zirconium nickel silicide (ZrNi₂Si₂) in P4/nmm, W substitutional on Zr, 1/8 substitution; r2SCAN; a-axis lattice constant: 3.725 Å; lattice constant c: 9.611 Å; average bond length at the dopant site (16 nearest neighbors): 2.926 Å; relative change in volume per atom: -1.222 %
GeBi₄Te₇ in P-3m1, Sr substitutional on Bi (site 2 of 2), 1/16 substitution; r2SCAN+rVV10; a-axis lattice constant: 4.361 Å; lattice constant c: 24.31 Å; average bond length at the dopant site (6 nearest neighbors): 3.241 Å; relative change in volume per atom: -0.384 %
Pd-Ag-Sn compound Pd₂AgSn₂ in P-3m1, Sb substitutional on Sn, 1/12 substitution; r2SCAN; a-axis lattice constant: 4.573 Å; lattice constant c: 5.469 Å; average bond length at the dopant site (5 nearest neighbors): 2.734 Å; relative change in volume per atom: 0.130 %
CaPd4Bi2 in P42/mnm; r2SCAN; a-axis lattice constant: 8.122 Å; lattice constant c: 4.401 Å; ρ: 10.11 g/cm^3; mean distance to the closest neighbouring atom: 2.823 Å; min. internuclear distance: 2.744 Å
LaYO2, (11-20) film, about 13 Å thick (on the ordered crystal's own axes); PBEsol; a-axis lattice constant: 6.612 Å; b-axis length: 6.810 Å; mean distance to the closest neighbouring atom: 2.205 Å; vertical distance between the top and bottom atoms: 11.24 Å
scandium nickel germanide (ScNi₉Ge₂) in P4/mmm, Sn substitutional on Ge, 1/8 substitution; r2SCAN; a-axis lattice constant: 3.612 Å; lattice constant c: 10.66 Å; average bond length at the dopant site (12 nearest neighbors): 2.577 Å; relative change in volume per atom: 1.153 %
TaWS₃Se in Cm, Sb substitutional on Ta, Sb doping level: 16.7%; r2SCAN+D3(BJ); a-axis lattice constant: 12.57 Å; b-axis length: 3.296 Å; lattice constant c: 5.749 Å; average bond length at the dopant site (6 nearest neighbors): 2.612 Å; relative change in volume per atom: 1.786 %
chalcopyrite ZnSnP₂ in I-42d, Pb substitutional on Sn, 1/10 substitution; HSE06; a-axis lattice constant: 5.677 Å; lattice constant c: 11.37 Å; average bond length at the dopant site (4 nearest neighbors): 2.588 Å; relative change in volume per atom: 0.506 %
CsCl-type RuSi in Pm-3m; r2SCAN; a-axis lattice constant: 2.916 Å; vs experimental value: a = 2.9 Å (α, CsCl type)
Ni-In compound Ni₃In in Pm-3m, Ga substitutional on In, 1/8 substitution; PBEsol; a-axis lattice constant: 3.665 Å; average bond length at the dopant site (12 nearest neighbors): 2.527 Å; relative change in volume per atom: -1.452 %
Cr-Fe-Co-Al compound CrFeCo₄Al₂ in R-3m, Cd substitutional on Al, Cd doping level: 12.5%; PBEsol; a-axis lattice constant: 4.002 Å; lattice constant c: 19.60 Å; average bond length at the dopant site (8 nearest neighbors): 2.541 Å; relative change in volume per atom: 1.443 %
alpha-RbN₃, Sr substitutional on Rb, 1/8 substitution; r2SCAN; a-axis lattice constant: 6.227 Å; lattice constant c: 7.583 Å; average bond length at the dopant site (8 nearest neighbors): 2.741 Å; relative change in volume per atom: -0.985 %
Ru-Ni-Cu compound Ru₂Ni₃Cu₂ in R3m; PBEsol; a-axis lattice constant: 2.577 Å; lattice constant c: 42.86 Å; ρ: 10.21 g/cm^3; mean distance to the closest neighbouring atom: 2.495 Å; min. internuclear distance: 2.449 Å
barium tantalum oxide (Ba₄Ta₂O₉) in P6₃/m, Ag substitutional on Ta, 1/4 substitution; r2SCAN; a-axis lattice constant: 6.058 Å; lattice constant c: 16.54 Å; average bond length at the dopant site (3 nearest neighbors): 1.962 Å; relative change in volume per atom: -1.153 %
La2W2O9 in P-1, Se substituting for W (5-fold site), 1 in 4; HSE06; a-axis lattice constant: 7.179 Å; b-axis length: 6.901 Å; lattice constant c: 7.794 Å; average bond length at the dopant site (5 nearest neighbors): 1.727 Å; relative change in volume per atom: 0.717 %
rubidium potassium iron selenide (RbKFe₂Se₄) in C2, Pb substitutional on Fe (site 2 of 2), 1/8 substitution; HSE06; a-axis lattice constant: 7.798 Å; b-axis length: 11.95 Å; lattice constant c: 6.086 Å; average bond length at the dopant site (4 nearest neighbors): 2.706 Å; relative change in volume per atom: 4.940 %
LaYSbBi in R3m, Se substitutional on Sb, 1/7 substitution; r2SCAN; a-axis lattice constant: 4.534 Å; lattice constant c: 22.17 Å; average bond length at the dopant site (6 nearest neighbors): 3.156 Å; relative change in volume per atom: -1.400 %
gallium aluminum sulfide (GaAlS₃), freestanding sheet; HSE06; a-axis lattice constant: 3.603 Å; b-axis length: 5.887 Å; vertical distance between the top and bottom atoms: 6.746 Å
tetragonal SrTiO3 in I4/mcm, Ni substituting for Ti, 1 in 8; r2SCAN; a-axis lattice constant: 5.501 Å; lattice constant c: 7.799 Å; average bond length at the dopant site (6 nearest neighbors): 1.902 Å; relative change in volume per atom: -1.485 %
ZnSnSb2 in I-42d, Re substituting for Zn, 1 in 8; r2SCAN; a-axis lattice constant: 6.328 Å; lattice constant c: 12.65 Å; average bond length at the dopant site (4 nearest neighbors): 2.557 Å; relative change in volume per atom: 0.284 %
SrCO₃ in Imm2; HSE06; a-axis lattice constant: 3.846 Å; b-axis length: 6.912 Å; lattice constant c: 5.200 Å
rubidium copper selenide (RbCu₄Se₃) in P4/mmm, Cd substitutional on Cu, 1/16 substitution; r2SCAN (remark: doubtful: this method may have relaxed the cell to another structure than the given one); a-axis lattice constant: 4.056 Å; lattice constant c: 10.19 Å; average bond length at the dopant site (9 nearest neighbors): 2.990 Å; relative change in volume per atom: 4.068 %
Mg3CdS4 in P-43m, Ga substituting for Cd, 1 in 8; r2SCAN; a-axis lattice constant: 5.713 Å; average bond length at the dopant site (4 nearest neighbors): 2.485 Å; relative change in volume per atom: -0.069 %
cesium lithium manganese oxide (Cs₂LiMnO₄) in Cmc2₁, Cl substitutional on O (site 2 of 3), 1/16 substitution; HSE06; a-axis lattice constant: 6.043 Å; b-axis length: 12.59 Å; lattice constant c: 8.421 Å; relative change in volume per atom: 6.212 %
strontium lead fluoride (Sr₅Pb₃F) in Fmmm, In substitutional on Pb (9-fold site), 1/12 substitution; r2SCAN; a-axis lattice constant: 12.27 Å; b-axis length: 12.37 Å; lattice constant c: 16.03 Å; average bond length at the dopant site (9 nearest neighbors): 3.487 Å; relative change in volume per atom: 0.153 %
scandium vanadium oxide (ScVO₄) in P2/c; HSE06; a-axis lattice constant: 4.735 Å; b-axis length: 5.281 Å; lattice constant c: 4.929 Å
Co-Cu-Al compound Co₄CuAl₅ in P4/mmm, Sn substitutional on Al (site 1 of 3), Sn doping level: 20%; r2SCAN; a-axis lattice constant: 2.847 Å; lattice constant c: 15.17 Å; average bond length at the dopant site (8 nearest neighbors): 2.666 Å; relative change in volume per atom: 6.290 %
tungsten rhenium sulfide (WReS₄) in Cm; r2SCAN+D3(BJ); a-axis lattice constant: 12.44 Å; b-axis length: 3.163 Å; lattice constant c: 5.501 Å; ρ: 7.733 g/cm^3; mean distance to the closest neighbouring atom: 2.385 Å; lattice parameter β (conventional cell): 98.60 degrees
Hg₂Zn₃SeTe₄ in Cm, Sb substitutional on Te (site 3 of 4), 1/12 substitution; r2SCAN; a-axis lattice constant: 7.586 Å; b-axis length: 4.383 Å; lattice constant c: 18.16 Å; average bond length at the dopant site (4 nearest neighbors): 2.615 Å; relative change in volume per atom: -0.519 %
Rb₂OsO₂F₄ in C2/m, S substitutional on O, 1/8 substitution; HSE06; a-axis lattice constant: 10.31 Å; b-axis length: 6.245 Å; lattice constant c: 4.999 Å; average distance from the dopant site to its nearest neighbor: 2.138 Å; relative change in volume per atom: 3.648 %
SrZrO3 in C2/c; HSE06; a-axis lattice constant: 11.17 Å; b-axis length: 10.00 Å; lattice constant c: 5.563 Å; ρ: 4.859 g/cm^3; mean distance to the closest neighbouring atom: 2.099 Å; lattice parameter β (conventional cell): 94.14 degrees; vs experimental value: SrZrO3 (Pnma): density 5.48 g/cm³
GaPSe₄ in P-42c, Si substitutional on Ga, 1/4 substitution; r2SCAN+D3(BJ); a-axis lattice constant: 6.044 Å; lattice constant c: 8.881 Å; average bond length at the dopant site (4 nearest neighbors): 2.293 Å; relative change in volume per atom: -1.976 %